Simulation summary

the reaction CH3CH(CH3)OH* → CH3C(CH3)OH* + H* on Mo(110) precovered with 2.3 acac per nm², 1.75 nm² cell, acac: acetylacetonate
functional: optB88-vdW//rev-vdW-DF2
remark: the same calculation in rev-vdW-DF2 missed its lab check on clean surfaces' barriers; the layer has a lower arrangement that the search missed; the barrier may be too high, as the path starts above the reactants' lowest state
ETS − EIS, with the adsorbed reactant as initial state: 1.46 eV
apparent activation barrier, referenced to the gas-phase reactant: 0.80 eV

CHC* → CH* + C* on N/Ir(111) (N precoverage = 5.8 nm⁻²), 1.03 nm² surface supercell
functional: rev-vdW-DF2
remark: this method missed its lab check on clean surfaces' barriers; the layer rearranges into a higher form than its reference, and a lower one may exist
ETS − EIS, with the adsorbed reactant as initial state: 1.32 eV

the reaction Hf(NH)F* → HfNF* + H* on Hf/N-terminated HfN(100)
functional: rev-vdW-DF2
remark: this method missed its lab check; the barrier may be too low, as DFT didn't follow the whole path
ETS − EIS, with the adsorbed reactant as initial state: 1.19 eV

elementary step SiCHCH2* → CH2CH* + Si* on the Al/Cu-terminated θ-CuAl2(101) surface
functional: r2SCAN+rVV10//rev-vdW-DF2
remark: the same calculation in rev-vdW-DF2 missed its lab check
ETS − EIS, with the adsorbed reactant as initial state: 0.83 eV

Si3H8* → SiH3SiH2* + SiH3* on Cp-precovered (1.9 nm⁻²) Co/Si-terminated CoSi(100), 1.56 nm² surface supercell
functional: r2SCAN+rVV10//rev-vdW-DF2
remark: the same calculation in rev-vdW-DF2 missed its lab check on clean surfaces' barriers; an adsorbate has partly split; an adsorbed state may be short-lived; it may split as it lands; the slab's lower magnetic state isn't used
ETS − EIS, with the adsorbed reactant as initial state: 0.50 eV

*SiFN(CH3)2 → *SiN(CH3)2 + *F on the Co/Si-terminated CoSi2(110) facet
functional: r2SCAN+rVV10//rev-vdW-DF2
remark: the same calculation in rev-vdW-DF2 missed its lab check; the surface itself rearranges
ETS − EIS, with the adsorbed reactant as initial state: 0.78 eV

*RuCl4 → *RuCl3 + *Cl on the Al/Ru-terminated RuAl(110) facet
functional: optB88-vdW//rev-vdW-DF2
remark: the same calculation in rev-vdW-DF2 missed its lab check; it probably has a faster way to split
ETS − EIS, with the adsorbed reactant as initial state: 0.50 eV
apparent activation barrier, referenced to the gas-phase reactant: -5.35 eV

decomposition of adsorbed SiHCl3 to adsorbed SiCl3 and adsorbed H on silicon-terminated tetragonal MoSi2(112) with 16.9 extra silicon atoms preadsorbed per square nanometer, 1.24 nm² surface supercell
functional: r2SCAN+rVV10//rev-vdW-DF2
remark: the same calculation in rev-vdW-DF2 missed its lab check on clean surfaces' barriers; the surface itself rearranges; the layer rearranges into a lower form than its reference; the layer has a lower arrangement that the search missed; counts from the reactant's rearranged layer
ETS − EIS, with the adsorbed reactant as initial state: 0.51 eV

reaction CoO(Cp)* → Co(Cp)* + O* on Co(0001)
functional: rev-vdW-DF2
remark: this method missed its lab check
ETS − EIS, with the adsorbed reactant as initial state: 0.45 eV

reaction SiCH3* → CH3* + Si* on Si-terminated HfSi(210) (axes b < c < a)
functional: rev-vdW-DF2
remark: this method missed its lab check
ETS − EIS, with the adsorbed reactant as initial state: 0.69 eV

the reaction HI* → H* + I* on Ru(0001) precovered with 11.8 F per nm², 1.02 nm² cell
functional: RPBE//rev-vdW-DF2
remark: the reactant is unbound in this method, so this means little
ETS − EIS, with the adsorbed reactant as initial state: 0.60 eV

dissociation of adsorbed CH3CH2OH into adsorbed CH2CH2OH and H on Rh(111) with 1.9 preadsorbed Cp ligands per nm², 1.57 nm² surface supercell
functional: optB88-vdW//rev-vdW-DF2
remark: the same calculation in rev-vdW-DF2 missed its lab check on clean surfaces' barriers
ETS − EIS, with the adsorbed reactant as initial state: 0.82 eV
activation barrier for the back reaction starting from separately adsorbed products: 0.73 eV

loss of one H atom from adsorbed CH3C(CH)OH to the surface, forming CH3C(CH)O* and H*, on Al-terminated NiAl(100)
functional: rev-vdW-DF2
remark: this method missed its lab check
ETS − EIS, with the adsorbed reactant as initial state: 0.23 eV

reaction TiCl4* → TiCl3* + Cl* on Al-terminated γ-TiAl(110) precovered with 3.7 CH3CH(CH2)CH3 per nm², 1.37 nm² surface supercell
functional: RPBE//rev-vdW-DF2
remark: the layer rearranges into a higher form than its reference, and a lower one may exist; the barrier may be too high, as the path starts above the reactants' lowest state; the surface itself rearranges; may include a further rebuilding of the surface; the reactant is unbound in this method, so this means little
ETS − EIS, with the adsorbed reactant as initial state: 0.12 eV

reaction Ni(Me-amd)2* → Ni(CH3NC(CH3)NCH2)(Me-amd)* + H* on Ni/Si-terminated NiSi(111) precovered with 1.3 Me-amd per nm², 1.54 nm² cell, Me-amd: N,N'-dimethylacetamidinate
functional: rev-vdW-DF2
remark: this method missed its lab check on clean surfaces' barriers
ETS − EIS, with the adsorbed reactant as initial state: 0.94 eV
apparent activation barrier, referenced to the gas-phase reactant: -3.29 eV
ETS(covered) − ETS(clean), both relative to the gas phase: 0.18 eV

elementary step SiHCl3* → SiCl3* + H* on the Si termination of Mo3Si(110) at 8.9 nm⁻² Cl precoverage, 1.35 nm² surface supercell
functional: rev-vdW-DF2
remark: this method missed its lab check on clean surfaces' barriers; the layer rearranges into a higher form than its reference, and a lower one may exist; DFT didn't follow the whole path
ETS − EIS, with the adsorbed reactant as initial state: 2.58 eV
apparent activation barrier, referenced to the gas-phase reactant: 2.28 eV

reaction Ti(N(CH3)2)3(Cp)* → Ti(cyclo[CCHCHCHCH])(N(CH3)2)3* + H* on N/Ti-terminated TiN(100)
functional: rev-vdW-DF2
remark: this method missed its lab check
ETS − EIS, with the adsorbed reactant as initial state: 0.91 eV

decomposition CH3C(C)NCCH2* → CH3CC* + CH2CN* on CuAl(001) in its η2 phase (Al/Cu-terminated, axes b < c < a)
functional: r2SCAN+rVV10//rev-vdW-DF2
remark: the same calculation in rev-vdW-DF2 missed its lab check
ETS − EIS, with the adsorbed reactant as initial state: 1.47 eV

the reaction CH3CH2OH* → CH3CHOH* + H* on Pt(111)
functional: r2SCAN+rVV10//rev-vdW-DF2
remark: the same calculation in rev-vdW-DF2 missed its lab check
ETS − EIS, with the adsorbed reactant as initial state: 0.58 eV
apparent activation barrier, referenced to the gas-phase reactant: -0.30 eV

*SiH3F → *SiH3 + *F on the Si/Ti-terminated Ti5Si3(0001) facet
functional: RPBE//rev-vdW-DF2
remark: the program warned about an electronic state; it probably has a faster way to split
ETS − EIS, with the adsorbed reactant as initial state: 0.39 eV
apparent activation barrier, referenced to the gas-phase reactant: -1.42 eV

Ta(CH3)Cl* + NH* formation from Ta(CH3)(NH)Cl* on the (10-11) plane of ε-TaN with a terminating N layer
functional: optB88-vdW//rev-vdW-DF2
remark: the same calculation in rev-vdW-DF2 missed its lab check; the saddle has no imaginary mode on a rigid slab
ETS − EIS, with the adsorbed reactant as initial state: 0.94 eV